fluorite calcium fluoride, In(Ca)
functional: DD-RSH-CAM
remark: a lower state may be missing; an unsure finite-size correction; a charge may not be stable; the host's gap may be too wide; this method missed its lab check
transition level above valence band (-4/-5): 12.51 eV
transition level below conduction band (-4/-5): 0.83 eV